We ran LAK on TaIrCu3Ni (R3m) and found that its N(E) within ~0.4 eV of E_F is 0.572 states/eV per atom.
We ran DFT (LDA) on an As(Si) center in Ca₄Al₃Si (Pmm2) (site fraction 1/4) and found that its N(E) within ~0.4 eV of E_F is 0.615 states/eV per atom.
When a neutral Bᵢ center in Ca₂Rh₃As (R3̄m) (periodic cell with 24 atoms) is calculated with r²SCAN+D3(BJ)-ATM, the N(E) within ~0.4 eV of E_F is 0.446 states/eV per atom.
We ran DFT-HSE06 on Ag₁₂AlSn₃ (P4/mmm) (remark: doubtful) and found that its N(E) within ~0.4 eV of E_F is 0.238 states/eV per atom.
We ran SOGGA11 on Mo₂CrPtN (P4/mmm) and found that its N(E) within ~0.4 eV of E_F is 1.006 states/eV per atom, its spin polarization ratio near the Fermi energy is -0.46 % and its maximum atom-resolved spin moment is 0.902 Bohr magnetons.
When Al substituting for Pt (next to 8 Co and 4 Pt) in Fe3Co2Pt7Ni2 (P4/mmm) (14.3% Al) is calculated with DFT (LDA), the N(E) within ~0.4 eV of E_F is 1.192 states/eV per atom, the spin polarization ratio near the Fermi energy is -26.79 %, the total magnetization of the cell is 13.36 Bohr magnetons and the maximum atom-resolved spin moment is 2.748 Bohr magnetons.
We ran r²SCAN+D3(BJ) on a neutral Sn vacancy (10-fold site) in Yb5Sn3 (I4/mcm) (32-atom cell) (remark: doubtful) and found that its N(E) within ~0.4 eV of E_F is 9.167 states/eV per atom.
When a Ga(Sn) center (site 4 of 4) in SrMg₂Sn₄ (P1̄) (site fraction 1/16) is calculated with r²SCAN+SOC, the N(E) within ~0.4 eV of E_F is 0.357 states/eV per atom.
We ran DFT-r2SCAN on a neutral Ag(Au) center (site 3 of 3) in La₂Au₄AgGe₃ (P4̄m2) (periodic cell with 30 atoms) and found that its N(E) within ~0.4 eV of E_F is 0.404 states/eV per atom.
We ran HSE03 on LaNi₂SbC (Cmcm) and found that its N(E) within ~0.4 eV of E_F is 0.561 states/eV per atom.
When Sc₄InSnC₂ (P6̄m2) is calculated with DFT-r2SCAN, the N(E) within ~0.4 eV of E_F is 0.365 states/eV per atom.
When an As(P) center in V₃P (Pm3̄n) (site fraction 1/8) is calculated with DFT-r2SCAN, the N(E) within ~0.4 eV of E_F is 0.726 states/eV per atom.
We ran rev-vdW-DF2 on 1T-TiS2 (P-3m1) and found that its N(E) within ~0.4 eV of E_F is 0.259 states/eV per atom and its maximum zone-centre phonon frequency ω_max of the modelled cell is 367.9 1/cm.
We ran DFT-r2SCAN on Zr₅Ge₂Sb (Fmmm) and found that its N(E) within ~0.4 eV of E_F is 0.829 states/eV per atom.
We ran DFT-r2SCAN on an In(Ge) center in HfPdGe (P6₃mc) (site fraction 1/12) and found that its N(E) within ~0.4 eV of E_F is 0.178 states/eV per atom.
When a neutral Nᵢ center in VSiSb (P4/nmm) (periodic cell with 24 atoms) is calculated with DFT-HSE06, the N(E) within ~0.4 eV of E_F is 0.239 states/eV per atom.